DFT results

According to transition-state theory on r²SCAN+rVV10 (no better than guessing on published processes), the initial uptake of Mo(CO)6 after the inhibitor methanesulfonic acid (100 Pa; a layer with a one-molecule gap in each cell wherever it stays) on clean Mo(110) compared with amorphous SiO2 with an OH density of 4.1 nm⁻² (under 10 Pa of precursor) (remark: this method missed its lab check on sticking probabilities; first steps on ideal surfaces, not a film's selectivity; one patch of a glass that a learned potential made; the slab has a lower form; this approach missed its lab check on selectivity; uptake on Mo(110) may be too low) has a log10 of the ratio of the uptake rate on Mo(110) to that on SiO2 at 150 °C of -3.2 and a log10 of the ratio of the uptake rate on Mo(110) to that on SiO2 at 250 °C of -3.4.